Simulation summary

hybrid DFT (HSE06) gives a pair made of Ge replacing Si and C replacing Si in low quartz (silica) (charge -1, spin 1/2, about C1 symmetry, nucleus: Ge with 4 O at 1.80 to 2.00 Å, part of the defect and with the most spin) (remark: this charge is never the stable one; the isotropic part lacks core polarization) an isotropic hyperfine coupling A_iso of the ⁷³Ge nucleus of -884 MHz and a b(⁷³Ge) (hyperfine tensor with A∥ = a + 2b) of -12.1 MHz.
DD-PBE0 on HSE06 geometries gives a pair made of a F interstitial defect and a Ge vacancy in zinc-blende SiGe (space group F-43m) (an ordered alloy, charge -2, spin 1/2, about Cs symmetry, nucleus: Ge with 4 Si at 2.40 to 2.43 Å, 4.13 Å from the atom with the most spin, mean of 2 alike) (remark: rough, as it's sensitive to the k-mesh; the isotropic part lacks core polarization) an isotropic hyperfine coupling A_iso of the ⁷³Ge nucleus of -8.22 MHz and a b(⁷³Ge) (hyperfine tensor with A∥ = a + 2b) of -1.40 MHz.
PBEsol on HSE06 geometries predicts that a pair made of a lattice vacancy and substitutional B in diamond-cubic germanium (space group Fd-3m) (at the measured lattice, charge 0, spin 1/2, about Cs symmetry, nucleus: Ge with 4 Ge at 2.44 to 2.47 Å, 4.11 Å from the atom with the most spin, mean of 2 alike) (remark: sensitive to the k-mesh; rough, as it's sensitive to the k-mesh; the isotropic part lacks core polarization) has an isotropic hyperfine coupling A_iso of the ⁷³Ge nucleus of -13.8 MHz and a b(⁷³Ge) (hyperfine tensor with A∥ = a + 2b) of -1.56 MHz.
PBEsol on HSE06 geometries gives N replacing O in alpha-quartz germanium dioxide (charge +1, spin 1, about C1 symmetry, nucleus: Ge with 3 O at 1.71 to 1.73 Å and 1 N at 1.93 Å, 1.93 Å from the atom with the most spin) (remark: a lower, rearranged state exists; the isotropic part lacks core polarization) an isotropic hyperfine coupling A_iso of the ⁷³Ge nucleus of 9.19 MHz and a b(⁷³Ge) (hyperfine tensor with A∥ = a + 2b) of 0.28 MHz.
DD-PBE0 on HSE06 geometries gives Ge replacing N in wurtzite aluminum nitride (charge +1, spin 1, about Cs symmetry, nucleus: Ge with 4 Al at 2.28 to 2.42 Å, part of the defect and with the most spin) (remark: the isotropic part lacks core polarization) an isotropic hyperfine coupling A_iso of the ⁷³Ge nucleus of 11.9 MHz and a b(⁷³Ge) (hyperfine tensor with A∥ = a + 2b) of 16.4 MHz.
PBEsol on HSE06 geometries gives a pair made of a Co interstitial defect and substitutional Ge in silicon-I (charge +1, spin 1, about C2v symmetry, nucleus: Ge with 4 Si at 2.39 to 2.43 Å and 1 Co at 2.77 Å, part of the defect, 2.77 Å from the atom with the most spin) (remark: the isotropic part lacks core polarization) an isotropic hyperfine coupling A_iso of the ⁷³Ge nucleus of -2.87 MHz and a b(⁷³Ge) (hyperfine tensor with A∥ = a + 2b) of 0.47 MHz.